DFT results

When InGaAl₂N₄ (I-4, no. 82) (1 + 1 superlattice) is calculated with PET-MAD-S 1.6 (machine-learned potential), the volume is 11.8 Å³ per atom.